According to vdW-DF-C09, hexagonal Nb12Al5SiC6 in P-62m, no. 189 (remark: doubtful: it includes the strain energy of another functional's geometry) has a mixing enthalpy with respect to P63/mmc Nb2AlC and P63/mmc Nb2SiC of 5.383 meV per atom.
According to MS0, orthorhombic Nb6AlSi2C3 in Cmcm, no. 63 has a mixing enthalpy with respect to P63/mmc Nb2AlC and P63/mmc Nb2SiC of 11.77 meV per atom.
At the WC level, hexagonal Nb12AlSi5C6 in P-62m, no. 189 (remark: doubtful: it includes the strain energy of another functional's geometry) shows a mixing enthalpy with respect to P63/mmc Nb2AlC and P63/mmc Nb2SiC of 6.563 meV per atom.